{"formula": "rhombohedral H2 Hf1 Te1 (11-20)", "sg": "R3m", "case": "7.1 Å slab", "xc": "MS0", "electron affinity χ [eV]": 3.8}
{"formula": "monoclinic Pb1 S1 Se1 Sn1 (010)", "sg": "P2_1/m", "case": "4.2 Å slab", "xc": "HSE06 hybrid DFT", "electron affinity χ [eV]": 3.2}
{"formula": "scheelite-type barium molybdate (001)", "sg": "I4_1/a", "case": "9.5 Å slab", "xc": "v2-sregTM", "electron affinity χ [eV]": 2.8}
{"formula": "CdIn2GeAs4", "sg": "I-42m", "case": "(100) surface, 6.0 Å film", "xc": "PBEsol+D3", "electron affinity χ [eV]": 4.2}
{"formula": "monoclinic ordered Hf0.6Ti0.4S2", "sg": "C2/m", "case": "freestanding sheet, 2-layer", "xc": "rVV10", "electron affinity χ [eV]": 5.8}
{"formula": "orthorhombic ordered Cd0.6Hg0.4S (010)", "sg": "Imm2", "case": "10.3 Å slab", "xc": "HLE17", "electron affinity χ [eV]": 5.5}
{"formula": "trigonal B1 Ga3 N2 P2 (11-20)", "sg": "P3m1", "case": "6.7 Å slab", "xc": "r2SCAN meta-GGA", "electron affinity χ [eV]": 3.9}
{"formula": "cadmium iodide", "case": "freestanding sheet", "xc": "HSE06 hybrid DFT", "electron affinity χ [eV]": 3.5}
{"formula": "In5NAs3Sb", "sg": "R3m", "case": "(11-20) surface, 8.4 Å film", "xc": "r2SCAN meta-GGA", "electron affinity χ [eV]": 4.4}
{"formula": "monoclinic Al1 Ga3 In1 Sb5 (010)", "sg": "Cm", "case": "6.6 Å slab", "xc": "HISS+SOC", "electron affinity χ [eV]": 4.5}
{"formula": "trigonal Cd2 Hg1 Mg1 Te4 (11-20)", "sg": "P3m1", "case": "6.9 Å slab", "xc": "GGA-PBEsol", "electron affinity χ [eV]": 3.7}
{"formula": "orthorhombic potassium peroxide (110)", "sg": "Cmce", "case": "9.6 Å slab", "xc": "SCAN+rVV10", "electron affinity χ [eV]": 0.7}
{"formula": "tetragonal lithium oxide (001)", "sg": "P4_2/mnm", "case": "9.2 Å slab", "xc": "GGA-PBEsol", "electron affinity χ [eV]": 1.8}
{"formula": "ScBiS2", "sg": "C2/c", "case": "(010) surface, 5.5 Å film", "xc": "HSE06 hybrid DFT", "electron affinity χ [eV]": 4.3}
{"formula": "Mn1 Pt2 Se6", "case": "neutral Pt vacancy (V_Pt) in a sheet, 27-atom simulation cell", "xc": "r2SCAN+rVV10", "remark": "doubtful", "electron affinity χ [eV]": 4.9}
{"formula": "orthorhombic Au1 Ba1 Sc1 Te3 (110)", "sg": "Cmcm", "case": "8.3 Å slab", "xc": "BEEF-vdW", "electron affinity χ [eV]": 3.6}
{"formula": "strontium metatantalate", "case": "(010) thin film, ~8 Å thick, indexed on the ordered crystal's axes, outermost Ta replaced by Sb", "xc": "optPBE-vdW", "electron affinity χ [eV]": 4.3}
{"formula": "rhombohedral germanium phosphide", "sg": "R3m", "case": "freestanding sheet, 2-layer", "xc": "HSE12", "electron affinity χ [eV]": 4.2}
{"formula": "trigonal Pb6 S1 Te5 (10-10)", "sg": "P-3m1", "case": "11.7 Å slab", "xc": "vdW-DF-cx", "electron affinity χ [eV]": 4.3}
{"formula": "I5 In4 Rb1", "case": "(100) thin film, parent-cubic {310} orientation, thickness of about 11 Å, with replacement of the outermost indium by thallium", "xc": "DFT-LDA", "electron affinity χ [eV]": 2.8}
{"formula": "monoclinic Bi5 S2 Sb1 Te7", "sg": "Cm", "case": "freestanding sheet, 1 monolayer", "xc": "HSE06+D3(BJ)", "electron affinity χ [eV]": 4.4}
{"formula": "monoclinic O3 Sr1 V1 (010)", "sg": "P2_1/m", "case": "5.9 Å slab", "xc": "DFT-LDA", "electron affinity χ [eV]": 2.2}
{"formula": "La5PSb4", "sg": "I4/mmm", "case": "(100) surface, 9.0 Å film", "xc": "HSE06 hybrid DFT", "electron affinity χ [eV]": 3.5}
{"formula": "orthorhombic silver aluminum sulfide (010)", "sg": "Pna2_1", "case": "15.7 Å slab", "xc": "HSE06 hybrid DFT", "electron affinity χ [eV]": 3.6}
{"formula": "monoclinic Br2 Cd1 O2 Sn2", "sg": "C2/m", "case": "freestanding sheet, 1 monolayer", "xc": "rVV10", "electron affinity χ [eV]": 3.6}
{"formula": "trigonal Cu1 H6 Ir1 K2 (11-20)", "sg": "P-3m1", "case": "11.3 Å slab", "xc": "GGA-PBEsol", "electron affinity χ [eV]": 2.0}
{"formula": "monoclinic Al4 As3 In1 Sb2 (010)", "sg": "Cm", "case": "8.4 Å slab", "xc": "BLYP+D3", "electron affinity χ [eV]": 3.5}
{"formula": "orthorhombic Mg2 O3 Zn1 (010)", "sg": "Cmmm", "case": "12.7 Å slab", "xc": "WC", "electron affinity χ [eV]": 2.7}
{"formula": "tetragonal B2 Co1 Cr2 (101)", "sg": "P4/mbm", "case": "5.2 Å slab", "xc": "HISS", "remark": "doubtful", "electron affinity χ [eV]": 3.8}
{"formula": "monoclinic Ge2 S3 Se5 Sn2", "sg": "Pm", "case": "freestanding sheet, 2-layer", "xc": "r2SCAN+D3(BJ)", "remark": "doubtful", "electron affinity χ [eV]": 5.8}
{"formula": "orthorhombic Al1 As1 Ga1 N1 (100)", "sg": "Pmn2_1", "case": "6.9 Å slab", "xc": "r2SCAN meta-GGA", "electron affinity χ [eV]": 3.7}
{"formula": "rhombohedral In3 Te2 (11-20)", "sg": "R-3m", "case": "4.3 Å slab", "xc": "HSE06 hybrid DFT", "remark": "doubtful", "electron affinity χ [eV]": 4.7}